Computed values

r2SCAN on r2SCAN+rVV10 geometries predicts that an O atom (bonded to H and C, and to Ga of the surface; donating an H bond to O) of intact adsorbed MeOH on amorphous InGaZnO$_4$ surface with OH at an areal density of 6.9 nm⁻² (adsorbate coverage of 0.86 per nm²) (remark: one small patch, and a learned potential made the glass; the surface is metastable, as it has a lower form; at best metastable, as a reacted form is lower) has an O Bader charge (ground state) of -1.27 e, an O Bader charge (core-hole state, incl. hole charge) of -0.95 e and a screening electrons gained by the adsorbate with the core hole (Bader count, which overstates charge transfer) of 0.19.
DFT-HSE06 predicts that a La–vacancy defect pair (LaHf–VO) in monoclinic hafnium dioxide (P2$_1$/c) (O site with Hf coordination number 3 and average bond distance 2.08 Å, supercell moment 1 μB for charge +2, 0 μB for charge +1) (remark: the host itself traps this carrier about as well) has an ε(+2/+1) − E$_v$ of 0.18 eV and an E$_c$ − ε(+2/+1) of 5.54 eV.
DD-PBE0 on HSE06 geometries predicts that Ge on Si's site next to a vacancy of O in alpha-quartz SiO2 (P3221) (charge -1, spin 1/2, about C1 symmetry, nucleus: O with 2 Si at 1.60 to 1.64 Å, 3.71 Å from the atom with the most spin) (remark: a lower, rearranged state exists) has an isotropic hyperfine interaction with the oxygen-17 nucleus of -64.7 MHz, an A$_{dip}$(¹⁷O) (A∥ = A$_{iso}$ + 2A_dip) of -9.43 MHz, an electric quadrupole interaction constant eQV_zz/h of O-17 of -4.81 MHz and a Voronoi atomic spin population ρ of 0.061 electrons.
ωB97M-V/SMD//B3LYP-D4 predicts that the third transition state for Ti–O bond cleavage in Ti(OH)$_2$F-OTi(OH)$_3$ (TiO$_2$ cluster model) by HF in water (3 further explicit waters, etchant at 1 mol/L, a path on which the metal first binds the new group; at this point: Ti-O breaks) has a Wiberg bond order (WBO) of the titanium–oxygen bond to the leaving group of 0.04, a q$_{IAO}$(central Ti) of 1.59 e and a partial charge on the leaving oxygen from intrinsic atomic orbital analysis of -0.76 e.
r2SCAN+rVV10 gives polar orthorhombic (Pca21) HfO$_2$ with La on 6.25% of the cation sites and Mo on 3.12% of the cation sites (stress-free, Hf$_{29}$La$_2$MoO$_{64}$ SQS supercell, one configuration) (remark: not checked against measurements) an isotropic aggregate bulk modulus, (K$_V$ + K$_R$)/2 of 203 GPa and a Hill shear modulus, G$_H$ of 107 GPa.
transition-state theory on r2SCAN+rVV10 gives the reaction N-H* + MoO2Cl2 → N-MoO2Cl* + HCl at a full inhibitor layer of butyltrihydroxysilane (bound by Si(nBu)(OH)3 + NH2* → SiC4H11O3* + NH3; 3.4 per nm²) on a-Si$_3$N$_4$ with 4.3 NH$_2$/nm² and 4.3 NH/nm² (A = 1.16 nm², P = 10 Pa) (remark: not checked against measurements; an unconfirmed saddle; its edge-sharing tetrahedra may be unusually reactive; one patch of a glass that a learned potential made; other bonds change too; the separated products may be too high; the slab has a lower form; with estimated vibrations) a log10 of the net rate per site in s⁻¹ at 250 °C, ignoring competing reactions of -16.4, a log10 of the net rate per site in s⁻¹ at 400 °C, ignoring competing reactions of -13.0 and a log10 of the net rate per site in s⁻¹ at 550 °C, ignoring competing reactions of -10.7.
r2SCAN+rVV10//rev-vdW-DF2 gives the reaction SiH* → H* + Si* on Si-terminated MnP-type RhSi(011) (axes b < a < c) (remark: the same calculation in rev-vdW-DF2 missed its lab check) a forward barrier E$_a$,fwd, referenced to the adsorbed reactant of 0.38 eV.
ωB97M-V/SMD//B3LYP-D4 gives Si–N bond scission in aqueous Si(CH$_3$)(OH)$_2$-NHSiH$_3$, a molecular model of SiCN, by H2O with the aid of H$_3$PO$_4$ (3 additional explicit water molecules, 1 M etchant, associative mechanism) (remark: this method missed its lab check) a ΔG(separated reactants → reactant complex) at 25 °C of 16.5 kJ mol⁻¹, an activation free energy from the separated reactants to the first transition state (Si–O bond formation) at 25 °C of 44.4 kJ mol⁻¹, a G$_{rel}$ of the intermediate (adduct, 25 °C, separated reactants as reference) of 35.5 kJ mol⁻¹, a Gibbs free energy of TS2 (Si–N bond cleavage with H transfer) relative to the separated reactants at 25 °C of 36.4 kJ mol⁻¹ and a Gibbs energy ΔG of the post-reactive complex relative to the reactants at infinite separation (25 °C) of -17.5 kJ mol⁻¹.
r2SCAN+rVV10 gives the reaction Cl* + H* → HCl(g) (recombinative desorption) at neighbouring atoms of two dimers in one row (Si-Cl and Si-H) on otherwise pristine Si(001)-2×1 surface except for one Ge atom located just underneath the site (2.36 nm² supercell) a ZPE correction to the reaction energy, with separated products as the final state of -0.08 eV.
DFT-r2SCAN gives As replacing N (AsN) in cubic BN (boron nitride) (F$\bar{4}$3m) (neutral charge state) an As displacement from the ideal lattice site of 0.00 Å.
PBE0-D3(BJ)/SMD//B3LYP-D4 gives the aqueous cleavage of the Si-Si bond of Si(OH)-Si under the dimer of a nine-atom cage cut from Si(100) and capped with H (a cluster model of silicon) by F⁻ (3 further explicit waters, etchant at 1 mol/L, associative path) (remark: this method missed its lab check) a ΔG(separated reactants → reactant complex) at 25 °C of 15.8 kJ mol⁻¹, an activation free energy from the separated reactants to the first transition state (Si–F bond formation) at 25 °C of 45.2 kJ mol⁻¹, a ΔG(INT1, adduct) at 25 °C relative to separated reactants of 31.7 kJ mol⁻¹, a relative Gibbs energy of TS2 (Si-Si cleavage, 25 °C, separated reactants = 0) of 56.8 kJ mol⁻¹, a Gibbs free energy change at 25 °C from the separated reactants to the second intermediate, with the bond broken and a new group bonded to the central atom of 53.2 kJ mol⁻¹ and a Gibbs free energy of TS3 (H transfer) relative to the separated reactants at 25 °C of 52.5 kJ mol⁻¹.
DFT-r2SCAN gives As replacing Ba (AsBa) in rhombohedral barium titanium oxide (R3m) a Bader charge of the As atom in charge state +3 of 2.48 e and a Bader charge of the As atom in charge state +1 of 1.79 e.
ωB97M-V//ωB97X-D3(BJ) gives the reaction Nb(OH)3(g) → Nb(OH)2(g) + OH(g) (remark: not checked against measurements; a ground state's spin is unsure) a D_0 of 4.62 eV.
r2SCAN+rVV10//rev-vdW-DF2 gives CH$_3$CCHC(CH$_3$)O adsorbate on CoSi$_2$(111), Si-terminated (remark: the same calculation in rev-vdW-DF2 missed its lab check) a ΔE$_f$ (vs. CH$_4$(g), H$_2$O(g), H$_2$(g)) of 4.82 eV.
RPBE//rev-vdW-DF2 gives CHNH* → HCN* + H* on Al/Rh-terminated RhAl(110) (remark: further bonds break past the saddle) a forward barrier E$_a$,fwd, referenced to the adsorbed reactant of 1.36 eV.
RPBE predicts that the hcp Ti(0001) / Si-terminated fluorite CoSi2(111) junction (sequence from the lowest layer up, 12:7 near-coincidence of surface cells, strains within 1.1%, 11° rotation between one crystal's close-packed rows and the next's) (remark: the same calculation in r2SCAN missed its lab check; an idealized interface) has a work of adhesion between lower Ti and upper CoSi$_2$ of 3.25 J m-2.
r2SCAN + spin-orbit coupling + Boltzmann transport with a constant mean free path predicts that B1 yttrium monoarsenide (r2SCAN-relaxed structure) (remark: not checked against measurements) has an orbital MR (B ⊥ I, Bλ = 100 T nm, three-axis average) of 2.1 %, an orbital MR (B ⊥ I, Bλ = 1000 T nm, three-axis average) of 120 %, an orbital LMR at B × MFP = 100 T nm (mean of three axes) of 0.076 % and an orbital LMR at B × MFP = 1000 T nm (mean of three axes) of 1.2 %.
HSE06 ΔSCF on r2SCAN geometries predicts that a P–F defect pair (P$_{N}$–F$_{i}$) in GaN (gallium(III) nitride) (charge -1, atom: F with 3 Ga at 1.95 to 2.13 Å, 5 N at 2.34 to 2.47 Å and 1 P at 2.37 Å, part of the defect) (remark: such values missed their lab check, which had only other elements) has a ΔE$_B$(F 1s) relative to F_N (q = +2) of -3.89 eV.
DFT-r2SCAN predicts that a free-standing 0.72 nm thick (110) film of Al3Sc (Pm-3m) (5 atomic layers, both faces Al-terminated, 300 K, current along [001]) (remark: not checked against measurements) has a ballistic Landauer conductance per width of 7.37 G₀/nm, a specific ballistic conductance G$_b$/A of 0.791 ×10¹⁵ S/m², a ballistic G/A as a fraction of the bulk value of 1.36 and a conductivity relative to bulk at the same constant relaxation time of 1.00.
r2SCAN+rVV10 gives a Ga atom (in C2H6GaO; bonded to O and C, and to 2 O of the surface) of the adsorbed product of the step O-GaEt2* + H2O → O-GaEt(OH)* + C2H6 (earlier: GaEt3 binds at O-H and loses Et as C2H6) on hydroxylated wurtzite ZnO(0001), with 5.6 bridging OH per nm² (coverage 0.92 per nm²) (remark: the slab has an unscreened polarization field; the product may have lower forms) a length of the Ga–O bond of 1.91 Å, a length of the Ga–C bond of 1.96 Å, a length of the shortest bond from gallium to surface oxygen of 1.81 Å, a largest Ga(adsorbate)–O(surface) bond distance of 1.95 Å and a height above the topmost non-hydrogen atom of the adsorbate-free surface of 1.3 Å.
RPBE//r2SCAN+rVV10 predicts that the reaction O-H* + O-SiCl3* → (O)2SiCl2* + HCl (later ligand exchange; following O-H* + SiCl4 → O-SiCl3* + HCl; the grafted Si is bonded to one O of the surface) on hydroxylated α-Al$_2$O$_3$(0001) with 15.3 bridging OH/nm² (1.37 nm² supercell) (remark: not checked against measurements) has an energy change of reaction, final state = separated products of 0.50 eV, a ΔE$_{rxn}$ (separated products, best site found) of 0.25 eV, an energy change of reaction up to the adsorbed products of 0.43 eV and a desorption energy of the volatile product of 0.07 eV.
PBE0-D3(BJ)//ωB97X-D3(BJ) gives the gas-phase oxidative addition Ru(C2H5)Cp(CO) + SiH4 → RuH(C2H5)(SiH3)Cp(CO) (remark: the same calculation in ωB97M-V missed its lab check on activation energies; part of the path wasn't followed, so the barrier may be higher) a Δ‡H at 298 K (singlet PES, referenced to separated reactants) of 48.3 kJ mol⁻¹.
scalar-relativistic PBE0 predicts that an isolated pair of neutral Sn and Bi atoms (lowest electronic state found, head-on collision, by centre-of-mass energy) (remark: not checked against measurements) has a r$_{min}$(E = 300 eV) of 1.044 Å, a r$_{min}$(E = 1000 eV) of 0.782 Å and a r$_{min}$(E = 3000 eV) of 0.574 Å.
r2SCAN+rVV10 predicts that Sc (single atom) / free-standing 1L h-BN with divacancy (adsorbed state, 70-atom supercell of the sheet) has a HOMO energy relative to the vacuum level on the atom's side of -3.07 eV and a lowest unoccupied molecular orbital (LUMO) energy with respect to the vacuum on the atom's side of the sheet of -1.97 eV.
optB88-vdW//r2SCAN+rVV10 gives the reaction SiH3(NiPr2) → SiH2(NiPr2)* + H* (SiH3(NiPr2) = (diisopropylamino)silane) at a full inhibitor layer of (dimethylamino)trimethylsilane (bound by SiMe3(NMe2) → SiC5H14N* + ½ H2; 1.9 per nm²) on pristine Ru(0001) (surface cell area 1.57 nm²) (remark: not checked against measurements; other bonds change too; the inhibitors move aside, over an unknown barrier) a transition-state energy relative to the separated reactants of -1.97 eV and a reaction energy to the adsorbed products, relative to the separated reactants of -2.15 eV.
DFT-PBEsol predicts that Hf2PbC (P63/mmc) (r2SCAN structure) has a ⟨v$_F$⟩ of 7.14 ×10⁵ m/s.
r2SCAN + T-matrix and Boltzmann transport predicts that interstitial H in 3C-SiC (F-43m) (charge -1, no free-carrier scattering) (remark: this method missed its lab check on dopants that give free carriers; the defect's scattering is probably a little low; may not be converged in the phonon mesh) has a lattice thermal conductivity κ$_L$ (300 K, 1e17 defects/cm³) of 504 W/m-K, a κ$_L$ at 300 K with 1 × 10¹⁸ defects/cm³ of 499 W/m-K, a phonon thermal conductivity at 300 K and a defect density of 1 × 10¹⁹ cm⁻³ of 457 W/m-K, a 300 K lattice thermal conductivity at a defect density of 1E20 cm-3 of 330 W/m-K and a phononic thermal conductivity at 300 K with 1 × 10²¹ defects per cubic centimetre of 181 W/m-K.
LC-ωPBE-D3(BJ)/SMD//B3LYP-D4 predicts that the aqueous cleavage of the Si-Si bond of SiH2(OH)-SiH2CH3 (a cluster model of carbon-doped silicon) by OH⁻ (3 additional explicit H₂O, etchant at 1 mol L⁻¹, alternative pathway (associative) rather than the lowest found) (remark: this method missed its lab check) has a Δ‡G at 25 °C (greatest increase from the reactants or any preceding local minimum) of 76.9 kJ mol⁻¹.
r2SCAN+rVV10 gives polar orthorhombic (Pca21) HfO2 with Ti on 6.25% of the cation sites ((001) film at -3% biaxial strain, one quasi-random Hf30Ti2O64 cell, single domain, axis 1 the long one and 3 along the polarization as counted from fluorite) (remark: not checked against measurements) a C44 of 102 GPa, a C55 of 115 GPa and a C66 of 169 GPa.
scalar-relativistic r2SCAN predicts that a single gas-phase pair of neutral F and Sn atoms (lowest-lying electronic state obtained) has an E(next) − E(lowest) for the electron configurations found at R = 0.9 Å of 0.86 eV and an E(next) − E(lowest) for the electron configurations found at R = 1 Å of 0.25 eV.
CCSD(T)//ωB97X-D3(BJ) predicts that the gas-phase dissociative ionization e⁻ + Bi(NMe2)2 → Bi(NMe2) + NMe2⁺ + 2 e⁻ (remark: not checked against measurements; a ground state's spin is unsure; the ion is taken intact, though it has a lower isomer) has a thermochemical threshold at 0 K of 10.39 eV.
PBE0-D3(BJ) gives the gas-phase reaction LaCp2F → LaCp2 + F (remark: not checked against measurements) an enthalpy of bond dissociation at 298 K of 632.7 kJ mol⁻¹ and a reaction entropy ΔS$_r$ (298 K, 1 bar) of 102 J/(mol K).